Simulation summary

- NiPt<sub>2</sub>Y in P4/mmm: PET-OMat-S (machine-learned potential) lowest Γ-point phonon frequency excluding acoustic modes (imaginary reported as negative) 105.7 1/cm